IrLaCa$_{2}$ (010) (#62), d$_{slab}$ = 4.8 Å by PET-MAD-S 1.6 (machine-learned potential) → surface energy γ 0.64 J/m²
CrB-type tungsten monoboride (100), d$_{slab}$ = 9.5 Å by TM (remark: doubtful: it includes the strain energy of another functional's geometry) → surface energy γ 4.23 J/m²
Co4Zn (I4/m), (100) surface, 8.3 Å film by HISS (remark: doubtful: it includes the strain energy of another functional's geometry) → surface energy γ 1.39 J/m²
Ga$_{2}$Ti$_{6}$As (10$\bar{1}$0) (#189), d$_{slab}$ = 6.0 Å by PET-OMAD-S (machine-learned potential) → surface energy γ 2.04 J/m²
ordered ScTe$_{0.5}$Se$_{0.5}$ (11$\bar{2}$0) (#194), d$_{slab}$ = 9.7 Å by SCAN+rVV10 (remark: doubtful: it includes the strain energy of another functional's geometry) → surface energy γ 1.03 J/m²
CuYBC (100) (#129), d$_{slab}$ = 3.5 Å by HISS (remark: doubtful: it includes the strain energy of another functional's geometry) → surface energy γ 1.89 J/m²
Zn$_{2}$MgS$_{2}$Te (100) (#44), d$_{slab}$ = 4.0 Å by HSE06 → surface energy γ 0.27 J/m²
HfO2 (C2/m), (001) surface, 8.1 Å film by r2SCAN → surface energy γ 1.52 J/m²
Mg2AgInSe4 (Cm), (010) surface, 8.5 Å film by r2SCAN → surface energy γ 0.40 J/m²
RbCl$_{3}$ (100) (#2), d$_{slab}$ = 5.5 Å by PBEsol → surface energy γ 0.06 J/m²
CsZnAs (C2/m), (010) surface, 4.2 Å film by HSE06 → surface energy γ 0.44 J/m²
Au$_{2}$CoLa$_{5}$ (010) (#55), d$_{slab}$ = 6.2 Å by PBEsol → surface energy γ 0.98 J/m²
ZrCa$_{2}$O$_{4}$ (100) (#55), d$_{slab}$ = 14.2 Å by rVV10 (remark: doubtful: it includes the strain energy of another functional's geometry) → surface energy γ 1.65 J/m²
CuSr$_{2}$O$_{2}$ClI (100) (#107), d$_{slab}$ = 4.0 Å by BEEF-vdW (remark: doubtful: it includes the strain energy of another functional's geometry) → surface energy γ 0.59 J/m²
tellurium trioxide (10$\bar{1}$0) (#167), d$_{slab}$ = 7.2 Å by HISS (remark: doubtful: it includes the strain energy of another functional's geometry) → surface energy γ 1.57 J/m²
NiPdK$_{2}$H$_{6}$ (11$\bar{2}$0) (#164), d$_{slab}$ = 5.6 Å by PET-OMat-S (machine-learned potential) → surface energy γ 0.27 J/m²
Ga$_{2}$PtMg$_{6}$ (10$\bar{1}$0) (#189), d$_{slab}$ = 20.1 Å by PBEsol → surface energy γ 0.91 J/m²
ZnGaBi (F-43m), (110) surface, 4.6 Å film by PBEsol → surface energy γ 0.51 J/m²
Ti$_{3}$Nb$_{2}$C$_{5}$ (110) (#12), d$_{slab}$ = 8.7 Å by r2SCAN+D3(BJ)-ATM → surface energy γ 3.95 J/m²
Ni$_{5}$Pt$_{6}$Mo (001) (#71), d$_{slab}$ = 5.7 Å by EAM (force field) → surface energy γ 2.35 J/m²
Pd$_{3}$Rh$_{2}$ (0001) (#166), d$_{slab}$ = 11.1 Å by optB88-vdW (remark: doubtful: it includes the strain energy of another functional's geometry) → surface energy γ 2.57 J/m²
TiTa2NbC4 (P4mm), (110) surface, 6.6 Å film by HSEsol (remark: doubtful: it includes the strain energy of another functional's geometry) → surface energy γ 1.84 J/m²
YMg$_{2}$As$_{2}$ (0001) (#164), d$_{slab}$ = 13.7 Å by BEEF-vdW (remark: doubtful: it includes the strain energy of another functional's geometry) → surface energy γ 0.68 J/m²
Ag$_{2}$Au$_{3}$Pt$_{2}$ (001) (#12), d$_{slab}$ = 17.0 Å by r2SCAN → surface energy γ 1.05 J/m²